{"formula": "Si-I", "case": "Zn-Cu pair (Zn_Si–Cu_i), charge +1, spin 1, about C3v symmetry, nucleus: Si with 4 Si at 2.35 to 2.37 Å, 2.35 Å from the atom with the most spin, mean of 6 alike", "xc": "PBEsol on HSE06 geometries", "remark": "the ground state is unsure; probably depends on the cell's size; the isotropic part lacks core polarization", "isotropic part of the ²⁹Si hyperfine tensor [MHz]": -0.87, "A_dip(²⁹Si) (A∥ = A_iso + 2A_dip) [MHz]": -1.40}